Simulation summary

At the r²SCAN level, rhombohedral NaBe2BO3F2 (R3, no. 146) shows a net spin moment of 0.00 μB per atom.
According to r²SCAN, EuSO4 (I-42m) has an E_hull (compound itself excluded from the hull) of 14 meV atom⁻¹.
According to r²SCAN, hexagonal LiYSn (P-62m, no. 189) has a calculated density of 4.99 g/cc, an E_hull (compound itself excluded from the hull) of 6 meV atom⁻¹, a cohesive energy of 3.75 eV per atom and a DOS at the Fermi level of 0.09 per eV per atom.
According to r²SCAN, Na2ZnH4 (I-4) has a net spin moment of 0.00 μB per atom.
At the PBE level, orthorhombic ScCoSi3 (Cmmm, no. 65) shows a net spin moment of 0.00 μB per atom.
According to HSE06 with spin-orbit coupling, Cs3Ag3Bi2 (R-3m) has a calculated band-gap energy of 1.35 eV.
According to PBE, triclinic Pa5U2N12 (P-1, no. 2) has a net spin moment of 0.05 μB per atom.
At the r²SCAN level, orthorhombic TiO2 (Imma, no. 74) shows a calculated density of 2.64 g/cc, an E_hull (compound itself excluded from the hull) of 68 meV atom⁻¹ and a cohesive energy of 6.71 eV per atom. As measured, TiO2 (phase not stated) has a density of 4.26 g/cm³ (theoretical density) and a cohesive energy of 6.59 eV per atom (atomization enthalpy at 298 K, from measured heats, thermochemical cycle).
According to r²SCAN, SmCu2In (Fm-3m) (remark: 4f moments left out) has a net spin moment of 0.00 μB per atom.
At the HSE06+D3 level, rhombohedral Cu2ZrCl6 (R-3, no. 148) shows a volume of 22.5 Å³ per atom.
According to r²SCAN, V2CoB2 (P4/mbm) has a calculated density of 6.51 g/cc, an E_hull (compound itself excluded from the hull) of 42 meV atom⁻¹, a cohesive energy of 5.98 eV per atom and a DOS at the Fermi level of 0.36 per eV per atom.
At the r²SCAN+rVV10 level, monoclinic CaMnI4 (C2/m, no. 12) shows a calculated density of 4.52 g/cc, an E_hull (compound itself excluded from the hull) of 18 meV atom⁻¹ and a cohesive energy of 3.23 eV per atom.
At the r²SCAN+rVV10 level, orthorhombic HgBr2 (Pnma, no. 62) shows a calculated lowest direct bandgap of 2.50 eV. As measured, HgBr2 (Cmc21) has a band gap of 3.5 eV.
According to HSE06, rhombohedral Ca2Ge2ICl5 (R-3m, no. 166) has a calculated lowest direct bandgap of 0.51 eV.
At the HSE06 level, kesterite-type Cu2ZnSiS4 shows a calculated band-gap energy of 2.98 eV. Measurements on Cu2ZnSiS4 (wurtz-stannite, Pmn21) find a band gap of 3.1 eV (indirect, E parallel to c, extrapolated to 0 K).
At the r²SCAN level, triclinic CeLuNp2O6 (P1, no. 1) shows a calculated lowest direct bandgap of 0.65 eV.